Calculated properties

* BP (F-43m) with a substitutional magnesium concentration of 2.7×10²¹ cm⁻³ (6.25% of the boron sublattice), periodic array of neutral dopants, at the undoped r2SCAN lattice, no spin-orbit coupling: HSE06 on r2SCAN geometries (remark: not checked against measurements; its carriers are neither clearly free nor bound) shift of the conduction band edge on doping (aligned at the host's cores) 0.176 eV, spectral weight kept by the conduction band edge 88 %, share of the conduction band edge on Mg 1.7 %
* amorphous In-Ga-Zn-O (In:Ga:Zn = 1:3:6), O atom (neighbours Zn at 1.87 Å (which has 4 O), Zn at 1.91 Å (4 O), Zn at 1.92 Å (4 O)), defect-free, quenched sample 7, 1 eV broadening, energy scale calibrated to ZnO's measured peak: r2SCAN with a full core hole (remark: not checked against measurements; a learned potential made the glass) peak cross-section of the O K-edge absorption (1st of 6 peaks) 0.79 Mb, peak cross-section of the O K-edge absorption (2nd of 6 peaks) 0.84 Mb, peak cross-section of the O K-edge absorption (3rd of 6 peaks) 0.92 Mb, peak cross-section of the O K-edge absorption (4th of 6 peaks) 0.51 Mb, peak cross-section of the O K-edge absorption (5th of 6 peaks) 0.44 Mb, peak cross-section of the O K-edge absorption (6th of 6 peaks) 0.45 Mb
* the first transition state in the aqueous cleavage of the Sc-N bond of Sc(OH)2(H2O)-NHSc(OH)2(H2O) (a cluster model of ScN) by HCl, 3 further explicit waters, etchant at 1 mol/L, its parts already together, a path on which the metal first binds the new group; at this point: Sc-Cl forms: ωB97M-V/SMD//B3LYP-D4 Sc-Cl Wiberg bond order (forming bond) 0.21
* amorphous In-Ga oxide (In:Ga = 2:1), O atom (bonded to 3 In and 1 Ga; 3.58 Å from the defect) at an O vacancy (charge +2; the missing O was bonded to 1 In and 2 Ga; nearest metals Ga at 2.1 Å, Ga at 2.2 Å, In at 2.3 Å, Ga at 3.2 Å and In at 3.5 Å): DFT-r2SCAN (remark: not checked against measurements; a learned potential made the glass; without the cell's charged background, about 0.2 eV higher per unit of positive charge; with the core hole its sign may differ) initial-state O 1s binding-energy shift (relative to its element's mean in the defect-free film) 0.26 eV, initial-state O 1s binding-energy shift (relative to the same atom without the defect) 0.14 eV
* pristine NiSi(010) in the Pnma setting with b as the smallest lattice parameter, Cl atom (bonded to Si) of intact adsorbed SiMe2Cl2, coverage 0.89 per nm²: r2SCAN ΔSCF on r2SCAN+rVV10 geometries (remark: not checked against measurements; the thin slab distorts; the surface is metastable, as it has a lower form; at best metastable, as a reacted form is lower) core-level Cl 2p3/2 binding-energy shift (relative to Cl bonded to Si in gaseous SiMe2Cl2, after adding the adsorbate-free surface's work function) -0.69 eV, initial-state part of the Cl 2p3/2 shift (relative to Cl bonded to Si in gaseous SiMe2Cl2, after adding the adsorbate-free surface's work function) 1.26 eV, final-state (screening) part of the Cl 2p3/2 shift (relative to Cl bonded to Si in gaseous SiMe2Cl2, after adding the adsorbate-free surface's work function) -1.95 eV
* Mo2C in Pbcn, B_i migration, in the fastest direction, along [001], under 1 bar each of B2H6 and H2, as if the solution stayed dilute and no compound formed: RPBE + harmonic transition-state theory on rescaled r2SCAN geometries and vibrations (remark: not checked against measurements; one saddle of the network is mostly a move of host atoms, with an assumed prefactor) log10 of the permeability in atoms/(m s) (100 °C) -9.8
* HfZrO4 in P-1, Ca on Zr's site, an ordered alloy: DD-RSH-CAM highest stable charge 2 e, lowest stable charge -2 e
* hydroxylated (0001) surface of α-quartz SiO2 (geminal silanols, 9.7 OH/nm²), ordered monolayer of the silanetriol C6H3F5O3Si (O-H* + R-Si(OH)3 → O-Si(OH)2R* + H2O, R = pentafluorophenyl), 3.25 molecules per nm², 2 per cell: rev-vdW-DF2 (remark: this kind of calculation missed its lab check; such changes were mostly too negative; the silanes aren't cross-linked; includes a rearrangement of the surface) change in work function on coating (the step in the vacuum level, with no band bending) 0.33 eV
* wurtzite ZnO, Si_Zn-Ag_Zn complex, charge +1, C1 symmetry, local vibrational mode: the 5th highest of 5, in a phonon gap: DFT-r2SCAN share of the mode's kinetic energy (on the defect's Si) 0.12, share of the mode's kinetic energy (on an O 1.67 Å from the defect's Si, the higher in share of 2 such) 0.10, share of the mode's kinetic energy (on a nearby Zn) 0.08, share of the mode's kinetic energy (on an O 1.63 Å from the defect's Si) 0.07, share of the mode's kinetic energy (on an O 1.66 Å from the defect's Si) 0.06, share of the mode's kinetic energy (on an O 1.67 Å from the defect's Si, the lower in share of 2 such) 0.06
* hydroxylated α-Al2O3(0001) with a bridging OH density of 15.3 nm⁻², band of the rock of CH3 bonded to N (mixed with the antisymmetric deformation of CH3 bonded to N; the highest in wavenumber of 3 such; one mode per cell) at the reacting site before the step O-H* + O-SiMe2(NMe2)* → (O)2SiMe2* + HNMe2 (earlier: SiMe2(NMe2)2 binds at O-H and loses NMe2 as HNMe2), 1.4 nm² cell: r2SCAN+rVV10 share of the named motion in the band 62 %
* pristine Cu(111), Si atom (bonded to 4 O) of intact adsorbed Si(OEt)4, coverage 0.67 per nm²: r2SCAN ΔSCF on r2SCAN+rVV10 geometries (remark: not checked against measurements) core-level Si 2p3/2 binding-energy shift (relative to Si bonded to 4 O in gaseous Si(OEt)4, after adding the adsorbate-free surface's work function) 0.40 eV, initial-state part of the Si 2p3/2 shift (relative to Si bonded to 4 O in gaseous Si(OEt)4, after adding the adsorbate-free surface's work function) 2.09 eV, final-state (screening) part of the Si 2p3/2 shift (relative to Si bonded to 4 O in gaseous Si(OEt)4, after adding the adsorbate-free surface's work function) -1.69 eV
* monoclinic HfO2, Sn_Hf-Mg_Hf complex, in its lowest form at each charge: DFT-HSE06 (remark: not checked against measurements) lowest principal value of the elastic dipole (positive if it expands the crystal) (charge 0) -6.4 eV, middle principal value of the elastic dipole (positive if it expands the crystal) (charge 0) -2.4 eV, highest principal value of the elastic dipole (positive if it expands the crystal) (charge 0) 4.6 eV
* pristine Si(100) in the p(2×2) buckled-dimer reconstruction after an uptake of 6.8 H atoms nm⁻², recoil ejection of H from the surface, kick along the outward normal to the H atom, which has 1 H-Si bond to the surface and is outermost, 1.18 nm² cell at 0 K: r2SCAN molecular dynamics (remark: this method missed its lab check on differences between elements' cohesive energies; from the kinematics of one elastic head-on hit from behind, so not a sputtering threshold) minimum He ion energy to give the threshold recoil 5.62 eV, minimum Ne ion energy to give the threshold recoil 19.9 eV, minimum Ar ion energy to give the threshold recoil 37.6 eV, minimum Kr ion energy to give the threshold recoil 76.9 eV, minimum Xe ion energy to give the threshold recoil 119 eV, minimum electron energy to give the threshold recoil 1.66 keV
* hydroxylated anatase TiO2(001), with 4.7 terminal OH per nm², C atom (in C3H9O3Ti; bonded to 3 H and O; one of 3 alike) of the adsorbed product of the step O-H* + Ti(OMe)4 → O-Ti(OMe)3* + MeOH, coverage 0.78 per nm²: HSE06 ΔSCF on r2SCAN+rVV10 geometries (remark: its lab check passed, but had no case like this; the real surface's full reconstruction is left out; the product may have lower forms) core-level C 1s binding energy (from the vacuum level of the adsorbate-free surface, calibrated to one measured line) 291.82 eV
* ScF3(100) (5-fold-coordinated site), ligand transfer F* + SiCl4 → Cl* + SiFCl3, which hands Cl to a top Sc atom (originally bonded to 5 F), 1.62 nm² cell: rev-vdW-DF2//r2SCAN+rVV10 (remark: r2SCAN+rVV10 missed its lab check on barriers) activation barrier (from the adsorbed state) 0.35 eV, transition-state energy (relative to the separated reactants) -0.17 eV, reverse barrier (from the adsorbed products) 0.40 eV
* otherwise clean Ge(001)-2×1, reaction PCl2* → PCl* + Cl* (decomposition of an adsorbed fragment; the group's Cl moves to a surface Ge atom that is two bonds from its site, and its P atom bonds to a surface Ge atom that is bonded to its site) at neighbouring atoms of two dimers in one row (Ge-PCl2 and Ge-Cl), 2.56 nm² cell: r2SCAN+rVV10 (remark: this method missed its lab check on barriers; a spin crossing wasn't calculated) activation barrier 0.50 eV, reverse barrier 1.08 eV
* OH-terminated bixbyite In2O3(111) with a bridging OH density of 3.4 nm⁻², C atom (in C5HF6O2; bonded to H and 2 C) of reacted hexafluoroacetylacetone (enol) (split into C5HF6O2 (on In) and H (on O)), coverage 0.56 per nm²: HSE06 ΔSCF on r2SCAN+rVV10 geometries (remark: not checked against measurements; other products may be lower) core-level C 1s binding-energy shift (relative to C bonded to H and 2 C in gaseous Hhfac) -2.39 eV
* oxidation of the Si-Si bond in the silicon cluster model SiH2F-SiH3 by aqueous H2O2/HCl, 3 further explicit waters, etchant at 1 mol/L, its parts already together, one-step oxidation: DLPNO-CCSD(T)/CBS//B3LYP-D4 plus ωB97M-V/SMD solvation (remark: this method missed its lab check) Gibbs energy barrier at 25 °C (largest rise from the reactants or any minimum reached first) 94.8 kJ/mol, log10 of the Eyring rate per bond in s⁻¹ (25 °C, 1 mol/L of preassociated etchant) -3.8
* NH2NH adsorbate on Mo(321) precovered with acetylacetonate (acac) at an areal density of 1.8 nm⁻², 1.67 nm² cell, acac: acetylacetonate: r2SCAN+rVV10//rev-vdW-DF2 (remark: the same calculation in rev-vdW-DF2 missed its lab check on clean surfaces; the layer has a lower arrangement that the search missed; the clean surface's cell may differ in width) change in adsorption energy from the clean surface (positive if weaker) 0.16 eV
* P42/nmc tetragonal HfO2 containing 6.25% yttrium and 6.25% tantalum on the metal sites, clamped to the polar phase's (001) plane at -2% biaxial strain, in its own lowest orientation, one quasi-random Hf28Y2Ta2O64 cell: r2SCAN+rVV10 (remark: this method missed its lab check; the tetragonal cell is distorted, and is tetragonal only on average) energy relative to the polar Pca21 film 41.2 meV per formula unit
* TiSi2 in Fddd, randomly distributed Cl_Si substitutional defects, 6.2 per 100 lattice sites, or 9% of the Si sites: DFT-PBEsol root-mean-square displacement of the atoms from their lattice sites 0.12 Å, largest principal strain against the perfect crystal at equal volume (in any cell, uncertain by up to 2 points) 0.7 %
* free-standing ZrO2 slab (parent phase: monoclinic P21/c, orientation: (-111), cation layers: 6), bare, doped with 1 La for Zr and 1 F for O per 44 Å² cell, dopants in the middle layers: LDA on r2SCAN+rVV10 geometries (remark: not checked against measurements) solution energy (taking up hexagonal La2O3 and HF and giving off monoclinic ZrO2 and H2O) -0.178 eV per La, magnitude of the change on doping in the vacuum-level step 0.34 eV
* HCO adsorbed on Si-terminated Mo5Si3(110): rev-vdW-DF2 (remark: this method missed its lab check) formation energy (against CH4(g), H2O(g) and H2(g)) 1.22 eV
* bare Al(111), C atom (bonded to 2 F, and to 2 Al of the surface) of intact adsorbed CF2, coverage 0.91 per nm²: PBEsol ΔSCF on r2SCAN+rVV10 geometries (remark: not checked against measurements; at best metastable, as a reacted form is lower) core-level C 1s binding-energy shift (relative to C bonded to 2 F in gaseous CF2, after adding the adsorbate-free surface's work function) -7.74 eV
* 4H-SiC, Ti_Si-Cl_C complex, 4H polytype, charge 0, spin 1/2, on the quasi-cubic site of C and the quasi-cubic site of Si, about Cs symmetry, nucleus: Si with 4 C at 1.84 to 1.94 Å, 2.7 Å from the atom with the most spin, mean of 2 alike: DD-PBE0 on HSE06 geometries (remark: the ground state is unsure) net spin on the atom (in its Voronoi cell) 0.020 electrons
* oxygen vacancy close to the Si(001)–SiO2 interface in structural model 3, 0.4 Å into the amorphous SiO2 from interface 1: TASK (remark: one site in one model; shallow levels aren't counted) stable charge across the gap of Si 0.00 e
* Si dangling bond (backed by three C) with added O near the interface of nitrided SiO2 on the polar faces of 4H-SiC, 0.7 Å into the 4H-SiC from interface 1, the Si face, (0001), of 4H-SiC against nitrided SiO2: DFT-HSE06 (remark: one site in one model) net spin moment (charge state 0) 1 μB, length of the O atom's shortest bond, to Si (charge state 0) 1.645 Å, intrinsic atomic orbital (IAO) charge of the O atom (charge state 0) -0.52 e, largest Hirshfeld spin of one atom, on O (charge state 0) 0.78 μB
* TiAl3 in I4/mmm, vanadium diffusion via vacancies, starting from V on Al's site and a vacancy of Al, whose lowest pair has V moved to Ti's site, rich limits set by the pure elements or spontaneous vacancies, ignoring other compounds: DFT-r2SCAN (remark: this method missed its lab check; a lower, disordered structure isn't counted; an upper bound; diffusion in real samples may be far faster) activation energy of diffusion with equilibrium vacancies (Ti-rich) 3.04 eV, activation energy of diffusion with equilibrium vacancies (Al-rich) 3.63 eV
* amorphous Ga-Zn oxide (Ga:Zn = 2:1), O atom (bonded to 2 Ga and 1 Zn; 3.13 Å from the defect) at an O vacancy (charge 0; the missing O was bonded to 2 Ga and 1 Zn; nearest metals Ga at 1.7 Å, Zn at 1.7 Å, Ga at 2.4 Å, Ga at 3.2 Å and Ga at 3.5 Å): HSE06 on r2SCAN geometries (remark: such values missed their lab check; a learned potential made the glass) quadrupole coupling C_Q of ¹⁷O 5.26 MHz
* WSi2 in I4/mmm, H trapped at a vacancy of Si: RPBE on rescaled r2SCAN geometries (remark: not checked against measurements) log10 of the vacancies per host atom needed to trap half of the H (100 °C) -22.4, log10 of the vacancies per host atom needed to trap half of the H (400 °C) -12.7, log10 of the vacancies per host atom needed to trap half of the H (800 °C) -8.2
* bilayer of GaSe-type GaInTe2 (Te-Ga-In-Te from the bottom) sliding from AbbA BccB to AbbA CaaC stacking, sites lettered from the bottom, anions in capitals: rev-vdW-DF2 (remark: not checked against measurements) lattice constant (fixed at the lone layer's) 4.205 Å, change in the electrostatic potential step (vacuum above minus below) 92.8 mV, switchable 2D polarization (half the magnitude of the change in the vertical dipole per area) 0.411 pC/m
* gas-phase dissociative ionization e⁻ + SiMe3(CH2tBu) → SiMe3 + CH2tBu⁺ (rearranged) + 2 e⁻: CCSD(T)//ωB97X-D3(BJ) (remark: not checked against measurements) thermochemical threshold energy at 0 K 10.39 eV